| Crystal | Method | Reacting Ti-Cl bond length in reactant 1 [Å] | MBO of the reacting Ti–Cl bond in reactant 1 | net charge on the Ti atom in reactant 1 by Hirshfeld partitioning [e] | R_B–H (reacting bond in reactant 2) [Å] | BO_Mayer(B–H) of the reacting bond in reactant 2 | Hirshfeld charge at the B center of the second reactant [e] |
|---|---|---|---|---|---|---|---|
| exchange reaction TiHCl3(g) + BH3(g) → TiH2Cl2(g) + BH2Cl(g) | ωB97X-D3(BJ) | 2.16 | 1.17 | 0.44 | 1.20 | 0.98 | 0.18 |